First-principles data

formula & space group & system & theory & mean NN distance [Å] & mean first-shell distance at the Zr site [Å] \\
\hline
ordered Hf$_{0.125}$Ti$_{0.125}$Zr$_{0.75}$ & No. 65 & at the lattice parameters of HfTiNb$_{6}$ & GGA-PBEsol & 2.823 & 2.937 \\